{"compound": "Mo5As4", "space_group": "No. 87", "system": "strained +1.12% in shear between [100] and [001]", "method": "DFT-PBEsol", "⟨dNN⟩ [angstrom]": 2.512, "minimum distance from Mo to its nearest neighbors [angstrom]": 2.480, "longest Mo–neighbour distance in the first coordination sphere [angstrom]": 2.795}